r²SCAN+rVV10 predicts that zinc(II) acetate dihydrate (space group No. 15) has a m*_DOS (electrons) of 1.5 m_e, an effective density of states for electrons at T = 300 K of 4.5e+19 cm^-3, a spacing of the two lowest CBs of 0.09 eV, a m_h of 9.6 m_e, a valence band DOS mass of 11 m_e and a N_V (300 K) of 8.9e+20 cm^-3.